crystal & system & theory & remark & log10 of the unimolecular rate constant in s⁻¹ at 150 °C, adsorbed state to transition state & log10 of the unimolecular rate constant in s⁻¹ at 250 °C, adsorbed state to transition state & log10 of the unimolecular rate constant in s⁻¹ at 350 °C, adsorbed state to transition state \\
\hline
a-SiO$_{2}$ with an areal fluorine density of 4.1×10¹⁴ cm⁻² & ligand transfer F* + Al(C2H5)3 → C2H5* + AlF(C2H5)2, which hands C2H5 to a top Si atom (originally bonded to 3 O and 1 F), in-plane supercell area: 1.45 nm2 & transition-state theory on ωB97M-V//r²SCAN+rVV10 & r2SCAN+rVV10 missed its lab check on barriers; a higher saddle may lie on the way; one patch of a glass that a learned potential made; the surface is metastable, as it has a lower form & 0.5 & 2.7 & 4.2 \\